At the ωB97X-D3(BJ) level, gaseous Al(OiPr)3 (name: triisopropoxoaluminium) shows a r(Al-O) (center to ligand) of 1.690 Å and an angle O-Al-O of 120 degrees. According to HSE06 ΔSCF on r²SCAN geometries, an interstitial H atom adjacent to the Si vacancy (H_i–V_Si) in beta-N4Si3 (charge -3, atom: N with 2 Si at 1.62 Å, 1.9 Å from the defect) (remark: such values missed their lab check) has a N 1s core-level shift relative to the same site in the perfect crystal of -4.06 eV and a N 1s core-level binding energy shift relative to the average over N sites in the perfect crystal of -3.96 eV. According to r2SCAN, an O atom (bonded to 1 In and 3 Zn at 1.96 to 2.11 Å) (the lower in coupling of 2 such) in amorphous phase of In-Ga-Zn-O with 1:1:4 cation stoichiometry (pristine, quenched model 4) (remark: such values missed their lab check; a learned potential made the glass; the sign means little, as η is near 1) has a C_Q(¹⁷O) of -2.27 MHz and an EFG asymmetry parameter η of 0.93. According to r²SCAN-D4//ωB97X-D3(BJ), the gas-phase dissociative ionization e⁻ + MoO2(NEt2) → MoO(NEt2)⁺ (rearranged) + O + 2 e⁻ (remark: not checked against measurements) has a reaction threshold energy from thermochemistry at 0 K of 13.57 eV.